Calculated properties

Formula & Space group & System & Functional & Remark & Classical barrier for electron capture at charge state -1 (configuration-coordinate diagram) [eV] & Electron capture barrier from Marcus theory (initial charge state -1) [eV] & E$_b$ (Marcus), hole capture, q = -2 [eV] \\
\hline
4H-SiC & P63mc & Zn on Si's site, on the hexagonal site of Si, net spin 1 μB at charge -1 and 0 μB at charge -2 & HISS & such barriers missed their lab check, and real ones can be far lower & 1.06 & 1.44 & 0.56 \\